Simulation summary

crystal  system  functional  remark  result
alpha-gallium nitride  boron at the gallium position next to manganese at the gallium position, charge 0, spin 2, about C1 symmetry, nucleus: Ga with 4 N at 1.93 to 1.99 Å, 3.12 Å from the atom with the most spin  r2SCAN on HSE06 geometries  -  ⁶⁹Ga quadrupole coupling constant -7.22 MHz; spin-up minus spin-down electron count in the atom's Voronoi cell 0.011 electrons
beta-gallium(III) oxide  lithium at the gallium position next to silicon at the gallium position, charge +1, spin 1, on the Ga site with 4 O at a mean 1.84 Å and the Ga site with 4 O at a mean 1.84 Å, about C1 symmetry, nucleus: Ga with 6 O at 1.91 to 2.09 Å, 2.0 Å from the atom with the most spin  PBEsol on HSE06 geometries  the sign means little, as η is near 1  ⁶⁹Ga quadrupole coupling constant -15.5 MHz